First-principles data

At the r2SCAN+D3(BJ) level, CdTeSe2 (C2/m) shows a compression modulus of 54 GPa. According to HSE, cubic Zn3PdBa (No. 221) has a compression modulus of 54 GPa. According to GGA-PBEsol, rhombohedral ZnPd2CoSc4 (No. 166) has a compression modulus of 113 GPa. According to r²SCAN, cubic OsBe4Ge (No. 216) has a compression modulus of 189 GPa. According to GGA-PBEsol, rhombohedral ZnSrGe2O6 (No. 148) has a compression modulus of 112 GPa. According to MACE-MPA-0 (machine-learned potential), orthorhombic AlCuTi (No. 74) has a compression modulus of 121 GPa. According to r²SCAN, cubic RuMo7 (No. 229) has a compression modulus of 276 GPa. According to r²SCAN, orthorhombic CoMoWTi (No. 44) (on the lattice of TiNbMoCo) has a compression modulus of 201 GPa. According to r²SCAN, tetragonal InFe5Mn2 (No. 139) (on the lattice of Mn2Fe5Al) (remark: doubtful) has a compression modulus of 214 GPa. According to MACE-MPA-0 (machine-learned potential), monoclinic ReMo5 (No. 12) has a compression modulus of 310 GPa. At the HSE level, rhombohedral RuLiC2O6 (No. 148) shows a compression modulus of 83 GPa. At the PET-OMAD-S (machine-learned potential) level, tetragonal AgRbC2 (No. 131) (on the lattice of CsAgC2) shows a compression modulus of 22 GPa.